First-principles data

Formula  Symmetry  Case  Functional  Remark  Result  measured
cubic Be4Se3S  P-43m  -  GGA-PBE  -  V/N 16.6 Å³ per atom  -
monoclinic AgCu2Al3  C2  -  GGA-PBEsol  -  N(E) within ~0.2 eV of EF 0.307 states/eV per atom  -
BaCaF4  R-3m  (11-20) surface, 10.3 Å film  PBE0@PBE  -  calculated bandgap 8.08 eV  -
PtPdNi2Si3Ge  Pm  -  PET-OMat-S (machine-learned potential)  -  formation energy -0.49 eV/atom  -
monoclinic Hf2CuAl3(010) surface  Cm  4.3 Å film  GGA-PBE  doubtful: it includes the strain energy of another functional's geometry  surface energy per unit area 1.61 J m⁻²  -
wurtzite AlN  P63mc  (10-10) surface, 16.2 Å film  GGA-PBEsol  -  EA 2.94 eV  AlN (wurtzite, P63mc): electron affinity = 1.9 eV (298 K)
orthorhombic Ge2SnSiO8  Immm  neutral O-site vacancy (next to 1 Ge, 1 Si and 1 Sn), 36-atom cell, from the pure elements  GGA-PBEsol  -  E_f 4.51 eV  -
orthorhombic Mg3Zn2O5(010) surface  Immm  8.6 Å film  r²SCAN  -  IP 5.29 eV  -
hexagonal ZrCo6Si2Ge4  P-6m2  -  LDA  doubtful: the average over energy may be far from the value at the Fermi level itself, and can even change the other way  N(E) within ~0.4 eV of EF 0.648 states/eV per atom  -
rhombohedral Sc3AlN4(11-20) surface  R-3m  7.8 Å film  HSE  -  calculated bandgap 1.28 eV  -
monoclinic Cu3Al(010) surface  P21/m  5.4 Å film  r²SCAN  -  work function 4.22 eV  -
triclinic Sb2SeTe2  P1  neutral Te antisite on the Se site (6-fold site), 30-atom cell  r²SCAN+D3(BJ)  -  average displacement of first-nearest-neighbor atoms away from the defect site 0.083 angstrom; maximum host-atom displacement Δr_max 0.125 angstrom  -
monoclinic Sn2Ge2SeTe3(010) surface  Cm  6.5 Å film  PET-OMat-S (machine-learned potential)  -  surface energy per unit area 0.33 J m⁻²  -
tetragonal BaSrAg4O4  I-4m2  -  GGA-PBEsol  -  electron band mass 0.54 mₑ  -
trigonal TiCrSb2  P-3m1  -  GGA-PBEsol  doubtful  N(E) within ~0.2 eV of EF 0.508 states/eV per atom; spin polarisation near the Fermi level -11.77 %  -
orthorhombic WMoO6  Amm2  2D sheet, 2 layers  rev-vdW-DF2  -  cleaving energy 0.30 J m⁻²  -
rhombohedral MgCdSn2O6  R3  Al incorporated on the Sn sublattice (site 1 of 2), 25% Al  r²SCAN  -  net magnetic moment of the simulation cell (spin only) 1 μB; maximum site-projected spin moment 0.125 μB  -
monoclinic Y2TiNiO6  P21/c  -  r²SCAN+rVV10  doubtful  hole effective mass mh* harmonically averaged over directions 1.200 mₑ  -
TiPtSi2  Pmn21  (100) surface, 4.0 Å film  GGA-PBE  -  surface energy per unit area 1.12 J m⁻²  -
cubic Fe3Al  Fm-3m  -  r²SCAN  -  N(E) within ~0.4 eV of EF 0.767 states/eV per atom; spin polarisation near the Fermi level -53.72 %; maximum site-projected spin moment 2.503 μB  ordered moment = 1.46 μB (for Fe, Fe II site, average)
trigonal TiMoN2(10-10) surface  P-3m1  4.9 Å film  LDA  -  work function 4.30 eV  -
monoclinic HfSn2S4Se2  Cm  2D sheet, 1 layer  PET-OMAD-S+D3(BJ) (machine-learned potential)  -  cleaving energy 0.54 J m⁻²  -
tetragonal HfNi2Si2  I4/mmm  Sb incorporated on the Si sublattice, 1 in 10  r²SCAN+rVV10  -  substitution energy E_sub 1.95 eV  -
Ti2IrNiGe2  Pmn21  -  GGA-PBE  -  length of lattice vector a 3.853 angstrom; cell length b 6.314 angstrom; lattice parameter c 7.328 angstrom; theoretical density 9.162 g/cm³; average nearest-neighbour interatomic distance 2.502 angstrom; minimum nearest-neighbour distance 2.413 angstrom  -
HfZrSSe2Te  -  2D sheet  r²SCAN+rVV10  -  EA 4.95 eV  -
Hf2Zr2Te5Se3  -  2D sheet  GGA-PBEsol  -  work function 4.93 eV  -
Li4PCl  R-3m  (11-20) surface, 6.3 Å film  GGA-PBE  -  calculated minimum direct band gap 1.268 eV  -
hexagonal WAl5  P6322  Ga incorporated on the Al sublattice (site 2 of 3), 1 in 30  revTPSS  doubtful: it includes the strain energy of another functional's geometry  substitution energy E_sub 0.13 eV  -
beta-TaNO(001) surface  P21/c  5.1 Å film  HSE06@PBE  -  IP 7.12 eV  -
Sc4O3S3  R32  -  r²SCAN  -  formation energy -2.80 eV/atom  -
trigonal InGaNAs(11-20) surface  P3m1  5.6 Å film  PET-OMat-S (machine-learned potential)  -  surface energy per unit area 0.12 J m⁻²  -
hexagonal BaTl2(10-10) surface  P63/mmc  13.6 Å film  LDA  -  N(E) within ~0.2 eV of EF 0.841 states/eV per atom  -